ZnCd4S4Se (P1) / WC (remark: doubtful: it includes the strain energy of another functional's geometry) / energy of mixing from Cd5S4Se and Zn5S4Se in the I-4 structure 4.238 meV/atom